Simulation summary

Compound	Symmetry	experiment	Functional	Remark	Formation energy [eV per atom]
ordered InAs0.75Sb0.25	I-42m, #121	-	PBEsol	-	-0.2
Y-Mg-Tl compound Y3MgTl2	P-3m1, #164	-	WC	-	-0.4
SiTiC	Cmmm, #65	-	PBEsol	-	-0.1
MoRuN	P4/nmm	-	TPSS	doubtful: it includes the strain energy of another functional's geometry	-0.1
In2AlNP2	Imm2, #44	-	RPBE	doubtful: it includes the strain energy of another functional's geometry	-0.2
potassium tin arsenide (KSnAs)	P63mc, #186	-	rSCAN	doubtful: it includes the strain energy of another functional's geometry	-0.5
2H-zinc monoselenide	-	ZnSe (stilleite, F-43m): formation enthalpy -163 kJ/mol	rSCAN	-	-0.8
Sn2GeSi	P-4m2	-	PBEsol	-	0.1
NaPCO	R3m, #160	-	WC	doubtful: it includes the strain energy of another functional's geometry	-0.5
ZrTa3C4	Pm-3m	-	PBE	-	-0.7
Mo3Ag	Pm-3m	-	PBEsol	-	0.4
OsC2	Pmmn	-	PBEsol	-	1.0
A15 Mo3Ge	Pm-3n, #223	formation enthalpy -21 kJ/mol	PBE	doubtful: it includes the strain energy of another functional's geometry	-0.1
ordered Ge0.5Si0.5C	P-4m2, #115	-	PET-MAD-S 1.6 (machine-learned potential)	-	0.0
NiMo	Pm-3m	-	optB88-vdW	-	0.3
calcium digermanide	P-3m1, #164	-	PET-OMAD-S (machine-learned potential)	-	-0.5
Rb2PtGe2	P-3m1	-	MS2	doubtful: it includes the strain energy of another functional's geometry	0.0
Ba4Se3O	Pm-3m, #221	-	PBEsol	-	-2.0
hafnium tantalum carbide (Hf2TaC3)	P-3m1, #164	-	r2SCAN	-	-1.0
hafnium germanate	I41md, #109	-	PBEsol	-	-2.6
ordered Mg0.75Hg0.25Se	P-43m, #215	-	PET-OMat-S+D3(BJ) (machine-learned potential)	-	-0.9
lead magnesium selenide (PbMgSe2)	R-3m, #166	-	PBEsol	-	-0.9
nickeline (nickel monoarsenide)	-	formation enthalpy -72 kJ/mol (hexagonal, 298 K)	PBE	-	-0.3
Ta-Mo compound TaMo	P4/nmm, #129	-	PET-OMat-S (machine-learned potential)	-	-0.1
sodium bismuth telluride (NaBiTe2)	R-3m, #166	-	LDA	-	-0.5
TiTaCu2	Pmmm	-	r2SCAN	-	0.0
vanadium molybdenum carbide (VMoC)	I-4m2, #119	-	LDA	-	-0.2
calcium dicarbide-I	I4/mmm, #139	formation enthalpy -62.7 kJ/mol (298 K)	MACE-MPA-0 (machine-learned potential)	-	-0.1
Cd-In compound CdIn2	Fm-3m, #225	-	r2SCAN	-	0.0
ordered InP0.5Sb0.5	P3m1, #156	-	revPBE	doubtful: it includes the strain energy of another functional's geometry	-0.1
ordered Sr0.25Ca0.75Te	Pm-3m, #221	-	PET-OMAD-S (machine-learned potential)	-	-1.7
sodium scandium indium sulfide (Na3Sc2InS6)	C2/m, #12	-	PET-OMAD-S (machine-learned potential)	-	-1.5